DFT results

1. chalcopyrite CuBS₂ (110): r²SCAN IP 5.54 eV
2. a hole in MgO at strains of +1% and +0.5%: PBEsol with a tuned U polaron binding energy 0.340 eV, migration barrier 0.401 eV, optical trap depth E_opt 1.95 eV